Simulation summary

crystal & functional & specific interface energy γi [J m⁻²] \\
\hline
Pt2Si on Si(100), with segregated Ge & r2SCAN & 0.63 \\